DFT (r2SCAN) gives CuCd2InS4 (I-4) a volumetric mass density of 4.75 g/cm3, a formation energy ΔE_cp relative to the most competing phases of 6 meV/atom and a cohesive energy per atom of 3.25 eV/atom.
r2SCAN+U gives O4SnV (Cmmm) a compression modulus of 234 GPa.
DFT (r2SCAN) gives the (010) face of MnO4Zn2 (Pbam) an ionization potential (IP) of 6.03 eV.
DFT (r2SCAN) predicts that O6TiZr2 (Pbcn) has a volumetric mass density of 5.51 g/cm3, a formation energy ΔE_cp relative to the most competing phases of 15 meV/atom and a cohesive energy per atom of 7.27 eV/atom.
r2SCAN+rVV10 predicts that the (11-20) face of Ge3LaV (P63/mmc) has a work function of 4.38 eV.
DFT (r2SCAN) gives CoPt2Ti (P4/mmm) a mean atomic volume of 14.0 A^3/atom.
DFT (r2SCAN) predicts that AlOYb3 (Pm-3m) has a compression modulus of 68 GPa.
derived from a search for surface states (r2SCAN) predicts that CuDyPbSe3 (Pnma) (remark: 4f levels left out) has a semilocal E_g(surface)/E_g(bulk) of 62 %.